Calculated properties

Pd₂NiPtSi₂ [Pmm2], 3 + 3 superlattice by AM05 => DOS near EF (about ±0.4 eV) 0.215 states/eV per atom